Simulation summary

tetragonal Al₂Ni₃ (space group No. 123), +1.5% (001) biaxial strain by PBEsol (remark: doubtful) -> maximum local spin moment 0.132 μB
BaMnAsCl (space group Cm), +3.6% biaxial strain in the (001) plane by LDA -> maximum local spin moment 3.944 μB
NaFeO2 (space group C2/m), -1% biaxial strain in the (100) plane by WC+U -> maximum local spin moment 4.160 μB [experiment: unstrained NaFeO2 (β, Pna21): ordered moment 4.2 μB (for Fe, 290 K)]
tetragonal TiCoSbO₆ (space group No. 102) by PBE+U -> maximum local spin moment 3.100 μB